Simulation summary

Formula  Symmetry  System  Theory  Computed band-gap energy [eV]
orthorhombic AgHgSI  Pmma, no. 51  +0.8% biaxial strain in the (001) plane  HSE06  2.32
tetragonal intermetallic PdAuAl<sub>2</sub>  P4/mmm, no. 123  -  HSE03  0.00
monoclinic SO<sub>3</sub>  P2<sub>1</sub>/c, no. 14  +1% uniaxial strain along [001]  HSE06+D3(BJ)  7.52
trigonal ZrSnPtS<sub>6</sub> (zirconium tin platinum sulfide)  P-31c, no. 163  -  HSE06  2.14